Computed values

ωB97M-V/SMD//B3LYP-D4 predicts that the second saddle point on the path by which water cleaves the Ge–Si bond of the SiGe model compound GeH(GeH3)(SiH3)-SiH3 in aqueous solution (3 further explicit waters, in pure water, direct path with no adduct; at this point: 2 H transfers) has an IAO charge on the central Ge atom of 0.49 e and an IAO charge q(Si) of the leaving atom of -0.26 e.

LAK on r2SCAN geometries gives an O atom (bonded to 2 In, 1 Ga and 1 Zn; 2.84 Å from the defect) at an O vacancy holding two H (charge 0; as two H on metals; the missing O was bonded to 2 Ga and 1 Zn; nearest metals Ga at 1.9 Å, Zn at 2.1 Å, Ga at 2.2 Å, In at 3.4 Å and Ga at 3.7 Å) in a-InGaZnO4 at a low density of 5.24 g/cm³ (remark: such values missed their lab check; a learned potential made the glass) an electric quadrupole coupling constant C_Q of the O-17 nucleus of -1.82 MHz.

r2SCAN on r2SCAN+rVV10 geometries predicts that the reaction Al-O + NH3 → Al-NH2 + H-O of one molecule with one Al-O bond in HfAl2O5 (amorphous) (at one 1.79 Å bond picked as typical, with the attacked Al bonded to 4 O, and the leaving O to 1 Al and 2 Hf at angles of 120° and 128° to the bond) (remark: the same calculation in r2SCAN+rVV10 missed its lab check on reaction energies; a learned potential made the glass; other bonds change too; the search is unsure in glasses with a metal; the attacked bond doesn't fully break) has an energy of reaction from the separated gas molecule and glass, negative when energetically favored of 1.83 eV.

PBEsol predicts that antipolar orthorhombic Pbca Hf0.5Zr0.5O2 with a dysprosium cation fraction of 18.8% and a compensating oxygen-vacancy concentration of 4.69% of O sites (stress-free, one quasi-random Hf13Zr13Dy6O61 cell) (remark: not checked against measurements; the polar phase is strongly distorted; a more distorted form of the stress-free polar phase is lower; the antipolar phase is strongly distorted; a more distorted form of the stress-free antipolar phase is lower) has an energy referenced to the polar Pca21 structure of -20.0 meV per formula unit.

HSE06 on r2SCAN geometries gives a Ga atom (with a share of the trapped electrons; neighbours O at 1.92, 1.95 and 2.20 Å; nearest metal Ga at 2.81 Å; 1.52 Å from the defect) at an O vacancy holding one H (charge -1; as H on metal; the missing O was bonded to 1 In and 3 Ga; nearest metals Ga at 1.5 Å, Ga at 2.1 Å, Ga at 2.1 Å, In at 2.3 Å and In at 3.5 Å) in amorphous In-Ga oxide (In:Ga = 1:5) (remark: such values missed their lab check; a learned potential made the glass; metals trap two of the electrons, and in HSE06 such forms are almost never as stable as charge +1; the sign means little, as η is near 1) a ⁷¹Ga quadrupolar coupling constant C_Q of -20.7 MHz and a quadrupolar asymmetry of 0.96.

LDA predicts that wurtzite AlN with Mg on 12.5% of the cation sites and Zr on 12.5% of the cation sites (stress-free, one quasi-random Al36Mg6Zr6N48 cell) (remark: the same calculation in r2SCAN+rVV10 missed its lab check) has a thickness-mode electromechanical coupling coefficient kt² of 20.7 %.

DD-RSH-CAM gives Ti_i in monoclinic B4C [Cm, No. 8] a dNN(Ti–C) at q = +4 of 1.90 angstrom, a dNN(Ti–B) at q = +3 of 2.07 angstrom, a dNN(Ti–B) at q = +2 of 2.01 angstrom, a dNN(Ti–C) at q = +1 of 1.99 angstrom, a dNN(Ti–B) at q = 0 of 1.94 angstrom and a dNN(Ti–B) at q = -1 of 1.96 angstrom.

HISS gives Si_i in α-quartz O2Si (net spin 0 μB at charge +2 and 1 μB at charge +1, in a metastable form at charge +2) (remark: one vibration describes it poorly; such values missed their lab check) a mean number of phonons emitted (Huang–Rhys factor) on relaxing in charge state +2 from the charge +1 geometry of 69, an accepting-mode phonon energy ħΩ for charge state +2, along the +2/+1 configuration coordinate of 34 meV, a mean number of phonons emitted (Huang–Rhys factor) on relaxing in charge state +1 from the charge +2 geometry of 120, an accepting-mode phonon energy ħΩ for charge state +1, along the +2/+1 configuration coordinate of 20 meV and a full width at half maximum of the emission band at 0 K for hole capture at charge +1 of 0.54 eV.

r2SCAN+rVV10 gives the reaction Si-N + HF → Si-F + H-N of one molecule with one Si-N bond in Si3N4 (amorphous) (at one 1.66 Å bond picked for a low transition state, with the attacked Si bonded to 4 N, and the leaving N to 3 Si at angles of 113° and 121° to the bond, in the product) (remark: a learned potential made the glass; the attacked bond doesn't fully break) an attacked-Si Bader charge of 3.10 e, a Bader charge of the leaving nitrogen of -2.08 e, a QTAIM charge of the molecule's F atom of -0.87 e and a q_Bader(transferred H) of 0.48 e.

LDA on r2SCAN+rVV10 geometries predicts that substitutional Mg on the Al site at the 180° domain wall lying in the (10-10) plane of wurtzite AlN (the zigzag inversion boundary IDB*, at -2% biaxial strain across the polar axis, charge -1, one defect per 92 Å² of wall) (remark: not checked against measurements; uncorrected for its images' field, which can attract the wall) has an absolute domain-to-domain energy difference of the defect of 0.000 eV.

optB88-vdW//rev-vdW-DF2 gives the reaction Ru(CH2CHCH2)2(cod)(g) + 28 O3(g) → Ru(s) + 14 CO2(g) + 11 H2(g) + 28 O2(g) (cod: 1,5-cyclooctadiene) (remark: this method missed its lab check, putting depositions too far uphill) a reaction energy from total electronic energies of -93.26 eV, a Gibbs free energy change at 200 °C for gaseous reactants and products each at 1 bar of -110.58 eV, a Gibbs free energy change at 300 °C for gaseous reactants and products each at 1 bar of -113.87 eV and a Gibbs free energy change at 400 °C for gaseous reactants and products each at 1 bar of -117.13 eV.

HSE06 gives a Ge dangling bond backed by two O and one Ge near the GeO2/Ge(001) interface (model 2) (1.1 Å into the amorphous GeO2 from interface 1, total charge 0, reaction: Ge• + HF → Ge-F + H) (remark: one path at one site in one model; a route with other bond changes is lower; an end point may not be fully relaxed; more than one step, with one saddle converged; not checked against measurements) a backward barrier of 0.74 eV.

r2SCAN on r2SCAN+rVV10 geometries predicts that an F atom (bonded to W; accepting an H bond from O; one of 5 alike) of intact adsorbed WF6 on hydroxylated α-Al2O3(0001) surface with 15.3 bridging OH groups per nm² (coverage 0.73 per nm²) (remark: a bond of the surface opens; less sure, as electrons probably drifted into a level that the hole pulls down) has a Bader charge on core-ionised F, counting the hole's positive charge of 0.03 e and a Bader electron gain ΔN of the adsorbate in response to core ionization (overestimates the transferred charge) of 0.23.

ωB97M-V//ωB97X-D3(BJ) gives the gas-phase abstraction pathway from MoF6 + H to MoF5 + HF (remark: this method missed its lab check on activation energies) a Δ‡H at 298 K (doublet PES, referenced to separated reactants) of 35.1 kJ mol⁻¹.

r2SCAN+rVV10 predicts that one NH3 molecule in borophosphosilicate glass with three B and two P to 14 Si (modelled as Si28B6P4O75) (at one cell's bottleneck, in a ring of 8 Si, 3 B, 1 P and 12 O atoms, centred 2.08 Å from the nearest atom of the undisturbed glass, closest contact H to O 1.91 Å) (remark: the glass is a bond-switching model; a lower path may be missing) has a hopping distance for the barrier crossing of 2.4 angstrom, a largest net host-atom displacement for the hop across the barrier of 0.5 angstrom, a single-hop migration barrier from the shallower site (coarser settings) of 0.49 eV and an activation energy for that single hop out of the deeper well (coarser computational settings) of 0.82 eV.

PBEsol on r2SCAN geometries gives one impact of a neutral 6.8 eV Xe atom on Pt(111) without adsorbates (incident at 30° from the normal, on a line that passes 1.38 Å from Pt at the top and 1.12 Å from Pt at the top, slab at 0 K, at the moment of the greatest force on the projectile) (remark: not checked against measurements; one trajectory, not a mean) a potential energy change ΔE_pot from the resting slab and far-off projectile of 2.67 eV.